Calculated properties

| Formula | Case | Theory | Remark | ⁷⁵As NQCC [MHz] | net spin within the atom's Voronoi cell [electrons] |
|---|---|---|---|---|---|
| AsGa | Si–vacancy complex (Si_Ga–Vac_Ga), charge 0, spin 1, about C1 symmetry, nucleus: As with 3 Ga at 2.45 to 2.46 Å, with the most spin | DD-PBE0 on HSE06 geometries | the ground state is unsure | 70.2 | 0.461 |